With MACE-MPA-0 (machine-learned potential), we obtain for PbHgTe2 (C2/m) a formation energy of -0.2 eV/atom.

As measured, AsS (α, realgar, P21/c) has a formation enthalpy of -36 kJ/mol (298.15 K). With optB88-vdW, we obtain for AsS (P-3m1) (remark: doubtful: it includes the strain energy of another functional's geometry) a formation energy of -0.2 eV/atom.

Measurements on LiReO4 (phase not stated) find a formation enthalpy of -253.4 kcal/mol (298 K). Calculations on lithium perrhenate (LiReO4) (I41cd) with hybrid DFT (HSE06) yield a formation energy of -1.8 eV/atom.

Calculations on Ca2MgAg4Ga3 (P-4m2) with r²SCAN+SOC yield a formation energy of -0.3 eV/atom.

Calculations on Co2Cu3Au3 (P2/m) with MACE-MPA-0 (machine-learned potential) yield a formation energy of 0.1 eV/atom.

With RPA@r²SCAN, we obtain for TiNi5 (F-43m) a formation energy of -0.2 eV/atom.

Calculations on TaRh5 (Cmmm) with r²SCAN+SOC (remark: doubtful: it includes the strain energy of another functional's geometry) yield a formation energy of -0.4 eV/atom.

Calculations on YIr2P2 (P4/nmm) with DFT (LDA) yield a formation energy of -1.1 eV/atom.

With PET-MAD-S 1.6 (machine-learned potential), we obtain for TaIrGe (P-43m) a formation energy of -0.4 eV/atom.

With MACE-MPA-0 (machine-learned potential), we obtain for Sc3Au2Ag (P4/mmm) a formation energy of -0.6 eV/atom.

With DFT (r2SCAN), we obtain for MgAl2Se2Te2 (C2) a formation energy of -0.9 eV/atom.

Calculations on YSnGe (P63/mmc) with PET-OMAD-S (machine-learned potential) yield a formation energy of -0.4 eV/atom.

With DFT (r2SCAN), we obtain for V3Pt (Pm-3m) a formation energy of -0.3 eV/atom.

Calculations on NaAgBaFeV2O8 (P3m1) with revTPSS (remark: doubtful: it includes the strain energy of another functional's geometry) yield a formation energy of -2.0 eV/atom.

With PET-OMat-S (machine-learned potential), we obtain for Cd2SnSeTe2 (Immm) a formation energy of -0.3 eV/atom.

Calculations on HfZr3Mo2Si4 (Immm) with PET-OMat-S (machine-learned potential) yield a formation energy of -0.8 eV/atom.